Computed values

DFT (r2SCAN) run on Cu₂ZnIn₂S₅ [C222₁] finished: modulus of elasticity in shear = 29 GPa, Young's modulus (Y) = 77 GPa
DFT (r2SCAN) run on ZnTi₄N₃ [P6₃/mmc] finished: modulus of elasticity in shear = 124.9 GPa, Young's modulus (Y) = 310 GPa
DFT (r2SCAN) run on ScCrOS₂ [Pnma] finished: modulus of elasticity in shear = 31 GPa, Young's modulus (Y) = 83 GPa
DFT (r2SCAN) run on SnWO₄ [Pna2₁] finished: modulus of elasticity in shear = 42 GPa, Young's modulus (Y) = 106 GPa
r²SCAN+rVV10 run on Hf₄PdC₃ [R3̄m] finished: modulus of elasticity in shear = 109 GPa, Young's modulus (Y) = 277 GPa
DFT (r2SCAN) run on Hf₃Ge [P4₂/n] finished: modulus of elasticity in shear = 69 GPa, Young's modulus (Y) = 175 GPa
DFT (r2SCAN) run on FeCo₂B [Pnma] finished: modulus of elasticity in shear = 112 GPa, Young's modulus (Y) = 290 GPa
DFT (r2SCAN) run on ordered Mg₀.₅Zn₀.₅S [P4̄m2] finished: modulus of elasticity in shear = 27 GPa, Young's modulus (Y) = 70 GPa
DFT (r2SCAN) run on TaPt₂ [Cmcm] finished: modulus of elasticity in shear = 85 GPa, Young's modulus (Y) = 231 GPa
DFT (r2SCAN) run on Ti4GeSb2 [I4/mcm] finished: modulus of elasticity in shear = 56 GPa, Young's modulus (Y) = 140 GPa
DFT (r2SCAN) run on Rb2PbO3 [Pnma] finished: modulus of elasticity in shear = 18 GPa, Young's modulus (Y) = 48 GPa
DFT (r2SCAN) run on Sc₆AsSe₅ [C2/m] finished: modulus of elasticity in shear = 48 GPa, Young's modulus (Y) = 121 GPa
r²SCAN+rVV10 run on Ti₄CN₃ [R3̄m] finished: modulus of elasticity in shear = 210 GPa, Young's modulus (Y) = 508 GPa
DFT (r2SCAN) run on Fe₂Ga₃Ge [Fd3̄m] finished: modulus of elasticity in shear = 53 GPa, Young's modulus (Y) = 133 GPa
r²SCAN+U run on KDyCu₆O₈ [Pm3̄] finished: modulus of elasticity in shear = 76 GPa, Young's modulus (Y) = 197 GPa
r²SCAN+rVV10 run on Ba3Ge2P4 [P21/c] finished: modulus of elasticity in shear = 27 GPa, Young's modulus (Y) = 68 GPa
DFT (r2SCAN) run on Fe₂Si [P3̄m1] finished: modulus of elasticity in shear = 149 GPa, Young's modulus (Y) = 371 GPa
DFT (r2SCAN) run on Pt₈Si₂B [C2/m] finished: modulus of elasticity in shear = 50 GPa, Young's modulus (Y) = 139 GPa
r²SCAN+rVV10 run on SnGeO₃ [R3̄] finished: modulus of elasticity in shear = 34 GPa, Young's modulus (Y) = 83 GPa
DFT (r2SCAN) run on A15 Mo₃Ga [Pm3̄n] finished: modulus of elasticity in shear = 127 GPa, Young's modulus (Y) = 326 GPa
r²SCAN+rVV10 run on NaSn3Se4 [Cmmm] finished: modulus of elasticity in shear = 25 GPa, Young's modulus (Y) = 64 GPa
DFT (r2SCAN) run on Ba₆Rh₂Ag [P3̄1m] finished: modulus of elasticity in shear = 7 GPa, Young's modulus (Y) = 19 GPa
r²SCAN+U+rVV10 run on Mg2VWO6 [P1] finished: modulus of elasticity in shear = 97 GPa, Young's modulus (Y) = 248 GPa
r²SCAN+rVV10 run on RaZnBi₂ [I4/mmm] finished: modulus of elasticity in shear = 22 GPa, Young's modulus (Y) = 55 GPa